First-principles data

compound, case, functional, remark, energy of the separated products relative to the separated reactants [eV]
bare (111) face of copper, "reaction [C7H8N]* + Ru(EtCp)2 → EtCp* + [C7H8N]Ru(EtCp) (Ru(EtCp)2 = bis(ethylcyclopentadienyl)ruthenium) at a full inhibitor layer of p-toluidine (bound by toluidine → C7H8N* + ½ H2; 4.0 per nm²), A = 1.48 nm² per cell", r2SCAN+rVV10, "not checked against measurements; a surface atom is drawn up, over an unknown barrier", 4.20